According to HSE06, SrZrN2 [P4/nmm] has a calculated band gap of 2.31 eV.